Calculated properties

DFT-HSE06 run on Zn2HfSc, slab model of the (110) surface, ~9 Å thick, outermost Hf replaced by Zr finished: theoretical E_g = 0.0 eV
N12 run on AgLiCs2Br3Cl (space group P4mm) finished: theoretical E_g = 2.2 eV
DFT-r2SCAN run on IrO2 (space group P42/mnm), (100) surface, 6.7 Å film finished: theoretical E_g = 0.0 eV; vs observed: bulk IrO2 (rutile, P42/mnm): band gap 0 eV (metallic, no gap)
DFT-HSE06 run on Co2IrTi3 (space group P-3m1) finished: theoretical E_g = 0.0 eV